the reaction HI* → H* + I* on Al/Cu-terminated η2-CuAl(001) (axes b < c < a) was studied in rev-vdW-DF2 (remark: the saddle is mainly another motion than the bond's breaking), where its breaking I-H bond distance at the TS equals 1.65 angstrom, its modulus of the imaginary harmonic frequency of the transition structure on a rigid slab equals 29 cm-1, its net Bader charge of the adsorbate at the transition state equals -0.05 e and its ΔZPE‡ (forward) equals -0.01 eV.